| compound | case | theory | remark | result |
|---|---|---|---|---|
| amorphous Al2O3 with 7.2 OH groups/nm² | F atom (bonded to Ti, and to Al of the surface) of intact adsorbed TiF4, adsorbed at an areal density of 0.90/nm² | PBEsol ΔSCF on r²SCAN+rVV10 geometries | its lab check passed, but had no case like this; one small patch, and a learned potential made the glass; the surface is metastable, as it has a lower form; partly dissociated, with a bond stretched by over 18%; a bond of the surface opens | fluorine 1s ionisation energy referred to the adsorbate-free surface's vacuum level after calibration against a single measured line 689.98 eV |
| α-cristobalite SiO2(101) with 4.9 single silanols per nm² | F atom (bonded to Si of the surface) of reacted PF5 (split into F4HOP (with OH from the slab, with no bond to the surface) and F (on Si)), coverage 0.61 per nm² | r²SCAN ΔSCF on r²SCAN+rVV10 geometries | its lab check passed, but had no case like this; other products may be lower | fluorine 1s ionisation energy referred to the adsorbate-free surface's vacuum level after calibration against a single measured line 692.46 eV |
| bare RuAl(110) | F atom (in CF; bonded to C) of reacted CF3 (split into CF (on Ru) and 2 × F (on Al and Ru)), coverage 1.00 per nm² | RPBE ΔSCF on r²SCAN+rVV10 geometries | its lab check passed, but had no case like this; other products may be lower | F 1s core-electron binding energy (CEBE) from EF on a scale anchored to one measured line 687.74 eV |
| pristine NiSi(010) in the Pnma setting with b as the smallest lattice parameter | F atom (bonded to Si of the surface) of reacted CF2 (split into CF (on Ni and Si) and F (on Si)), adsorbed at an areal density of 0.89/nm² | r²SCAN ΔSCF on r²SCAN+rVV10 geometries | its lab check passed, but had no case like this; the thin slab distorts; the surface is metastable, as it has a lower form; other products may be lower | F 1s core-electron binding energy (CEBE) from EF on a scale anchored to one measured line 684.96 eV |
| bare monoclinic ZrO2(-111) | F atom (bonded to Zr of the surface; one of 2 alike) of reacted NF3 (split into NO (with O from the slab, with no bond to the surface) and 3 × F (on Zr)), coverage 0.75 per nm² | HSE06 ΔSCF on r²SCAN+rVV10 geometries | its lab check passed, but had no case like this; other products may be lower | fluorine 1s ionisation energy referred to the adsorbate-free surface's vacuum level after calibration against a single measured line 689.26 eV |
| fluorinated monoclinic HfO2(-111) with a surface F density of 18.3 × 10¹⁴ cm⁻² | surface F atom (bonded to 2 Hf; 0.3 Å below the adsorbate-free surface's top heavy atom; one of 2 alike) beside intact adsorbed acetylacetone (enol), adsorbed at an areal density of 0.76/nm² | HSE06 ΔSCF on r²SCAN+rVV10 geometries | its lab check passed, but had no case like this; the surface is metastable, as it has a lower form; a bond of the surface opens | fluorine 1s ionisation energy referred to the adsorbate-free surface's vacuum level after calibration against a single measured line 692.12 eV |
| Si(100)-(2×1), with one Cl on each dimer atom | F atom (bonded to Hf; F-Hf 1.88 Å; one of 3 alike) of intact adsorbed HfF4, coverage 0.85 per nm² | HSE06 ΔSCF on r²SCAN+rVV10 geometries | its lab check passed, but had no case like this; at best metastable, as a reacted form is lower | fluorine 1s ionisation energy referred to the adsorbate-free surface's vacuum level after calibration against a single measured line 690.42 eV |
| amorphous Si3N4 with 4.3 F and 4.3 NH per nm² | surface F atom (bonded to Si; 0.9 Å below the surface's top heavy atom; one of 5 alike) | HSE06 ΔSCF on r²SCAN+rVV10 geometries | its lab check passed, but had no case like this; one small patch, and a learned potential made the glass; the surface is metastable, as it has a lower form | F 1s core ionization energy (vacuum-level reference, calibrated using one measured peak) 691.51 eV |
| bare W(110) | F atom (bonded to 2 W of the surface) of reacted ClF3 (split into Cl (on W) and 3 × F (on W)), coverage 0.88 per nm² | PBEsol ΔSCF on r²SCAN+rVV10 geometries | its lab check passed, but had no case like this; other products may be lower | F 1s core-electron binding energy (CEBE) from EF on a scale anchored to one measured line 684.59 eV |
| amorphous InGaZnO4 with 6.9 OH groups/nm² | F atom (bonded to B; one of 2 alike) of intact adsorbed BF3, adsorbed at an areal density of 0.86/nm² | r²SCAN ΔSCF on r²SCAN+rVV10 geometries | its lab check passed, but had no case like this; one small patch, and a learned potential made the glass; the surface is metastable, as it has a lower form; partly dissociated, with a bond stretched by over 18%; a bond of the surface opens | fluorine 1s ionisation energy referred to the adsorbate-free surface's vacuum level after calibration against a single measured line 690.80 eV |
| (111) surface of iridium with 25% of its fcc hollows occupied by oxygen in a 2×2 superstructure | F atom (bonded to C; one of 2 alike) of intact adsorbed CF2, adsorbed at an areal density of 0.98/nm² | RPBE ΔSCF on r²SCAN+rVV10 geometries | its lab check passed, but had no case like this; at best metastable, as a reacted form is lower | F 1s core-electron binding energy (CEBE) from EF on a scale anchored to one measured line 686.77 eV |